Compound & System & Functional & Remark & Energy of the heaped or upright form relative to the flat-lying form [eV] \\
\hline
cluster of 6 Re atoms on a 1L h-BN sheet & no reaction with the surface & GGA-PBEsol & the same calculation in r2SCAN+rVV10 missed its lab check; the flat form isn't level & -4.21 \\
a 5-atom In cluster on bare β-Mo2N(001) & unreacted with the surface & GGA-PBEsol & the same calculation in r2SCAN+rVV10 missed its lab check & 0.58 \\